porous OSG (SiCOH) with CH3/Si = 2/3 (Si27C18O45H54 cell), one CH4 molecule, at one cell's lowest site, centred 2.9 Å from the nearest atom of the undisturbed glass, closest contacts H to H 2.53 Å and H to H 2.56 Å
functional: r2SCAN on r2SCAN+rVV10 geometries
remark: not checked against measurements; the glass is a bond-switching model
solution energy (from the free gas, negative if bound): -0.09 eV

Ir interstitial in a-Ti38B25N37, relaxed from the largest voids, site-averaged
functional: RPBE on r2SCAN geometries
remark: not checked against measurements; a learned potential made the glass; the glass settled further at some sites
solution energy (against bulk Ir): -0.01 eV